DFT results

## Mg(0001) (P6₃/mmc) on Zr₃Te(110) (I4̄)
r2SCAN+rVV10 results
work of separation: 2.49 J/m²
shortest distance across: 3.04 Å
contact potential: 0.336 eV

## In0.4375Ga0.5625Sb/In0.875Ga0.125Sb on In0.25Al0.75Sb(001)
HSE06 + spin-orbit coupling results
electron barrier from the first layer into the second: -0.0239 eV
hole barrier from the first layer into the second: -0.127 eV
calculated first layer's gap: 0.256 eV
calculated second layer's gap: 0.106 eV

## a-HfSiO₄/4H-SiC insulator-semiconductor interface
r2SCAN with hybrid band edges results
remark: a learned potential made the glass
hole barrier: 2.86 eV

## Fd-3m HfMo2(111) on R-3 MnTiO3(0001)
r2SCAN+rVV10 results
remark: this method failed a lab check: work of separation
work of separation: 3.41 J/m²

## LiPd(101̄1) (P6̄m2) on CaSb₂O₆(112̄0) (P3̄1m)
r2SCAN+rVV10 results
remark: this method failed a lab check: work of separation
work of separation: 2.43 J/m²

## Ag(111) (Fm3̄m) on CaWO₄(101) (I4₁/a)
r2SCAN+rVV10 results
remark: this method failed a lab check: work of separation
work of separation: 0.571 J/m²

## Re(101̄0) (P6₃/mmc) on GeSe(100) (Pnma)
r2SCAN+rVV10 results
shortest distance across: 2.42 Å
interface dipole: 0.752 eV

## β-Al1.25Ga0.75O3/β-Al0.25Ga1.75O3 on β-Al0.25Ga1.75O3(010)
a dielectric-dependent hybrid + spin-orbit coupling results
remark: this method failed a lab check: barrier for holes
hole barrier from the first layer into the second: -0.103 eV